Simulation summary

Crystal, Symmetry, Theory, Remark, Calculated band gap [eV]
Sm2H4S, No. 166, hybrid DFT (HSE06), 4f levels left out, 1.92
Zn7Ga intermetallic, No. 139, DFT (r2SCAN), -, 0.00
lithium chromium niobium oxide Li4CrNbO6, No. 5, hybrid DFT (HSE06), -, 4.27
lithium scandium protactinium sulfide LiSc3Pa3S8, No. 166, hybrid DFT (HSE06), -, 0.00
ordered Hf3In0.8Al0.2, No. 123, DFT (r2SCAN), -, 0.00
tantalum aluminum carbide Ta2Al4C5, No. 166, DFT (r2SCAN), -, 0.00
potassium sodium beryllium chloride KNaBeCl4, No. 11, hybrid DFT (HSE06), -, 6.86
NaCa2TcO5, Immm, hybrid DFT (HSE06), -, 0.00
Ag2Y2Te3Se, No. 8, hybrid DFT (HSE06), -, 1.30
CaZrB4, P6/mmm, DFT (r2SCAN), -, 0.00
CuPO4, Pnma, hybrid DFT (HSE06), -, 1.35
barium gold tin germanide Ba2Au4SnGe3, No. 115, hybrid DFT (HSE06), -, 0.00
Pd5InBi intermetallic, No. 123, hybrid DFT (HSE06), -, 0.00
manganese indium oxide Mn2InO4, No. 141, hybrid DFT (HSE06), -, 0.00
rubidium barium niobium oxide Rb2BaNb2O7, No. 12, hybrid DFT (HSE06), -, 3.14
Sr3AlO4F, I4/mcm, GW (G₀W₀@r²SCAN), -, 7.00
Pd2MnAl, P4/mmm, DFT (r2SCAN), -, 0.00
Rb5AuBi2, R-3m, hybrid DFT (HSE06), -, 0.85
ErDyGeCl2, No. 156, hybrid DFT (HSE06), 4f levels left out, 0.36
Cs2PbBr3Cl, Immm, hybrid DFT (HSE06), -, 2.90
C13H9ClN2O2S, No. 2, hybrid DFT (HSE06), -, 3.27
ZrF4·3H2O, No. 14, hybrid DFT (HSE06), -, 7.41
Cu2AgSn intermetallic, No. 225, DFT (r2SCAN), -, 0.00
PbYCuTe3, Cmcm, r²SCAN+rVV10, -, 0.71
gallium uranium bromide GaUBr6, No. 12, hybrid DFT (HSE06), -, 1.53
sodium copper chloride NaCuCl2, No. 62, DFT (r2SCAN), -, 3.04
Ca5O6H2, No. 164, hybrid DFT (HSE06), -, 5.64
rubidium copper chromium telluride Rb2Cu2CrTe4, No. 12, r²SCAN+rVV10, -, 0.00
C14H14CoN8O2, No. 14, hybrid DFT (HSE06), -, 2.65
Rh4SiSb3, No. 6, DFT (r2SCAN), -, 0.00
BaGeReO6, P312, DFT (r2SCAN), -, 0.82
FeZr6N4, Cmcm, hybrid DFT (HSE06), -, 0.00